{"compound": "titania", "space_group": "#14", "system": "fixed HfO2 cell", "method": "PBEsol", "mean electron effective mass [electron masses]": 1.21, "experiment": "unstrained TiO2 (anatase, I41/amd): electron mass 1 m_e (smallest effective mass, slightly oxygen-deficient)"}
{"compound": "AlBiO4", "space_group": "#154", "system": "fixed AlSbO4 cell", "method": "PBE+D3(BJ)", "mean electron effective mass [electron masses]": 0.66}